Computed values

* SrLiBi (I4$_{1}$md): HISS mean electron effective mass 0.11 m_e
* SrPbWO$_{6}$ (P312): r²SCAN computed smallest direct gap 1.993 eV
* Nb$_{6}$CN$_{5}$ (P$\bar{6}$m2): optB88-vdW volume 11.1 Å³/atom
* RuGa$_{2}$ (P4/mmm): r²SCAN density 7.967 g/cm³, mean distance to the nearest neighbour 2.535 Å, lattice constant a 4.196 Å, lattice constant c 2.847 Å, mean distance from the Ga site to its 15 nearest neighbours 3.218 Å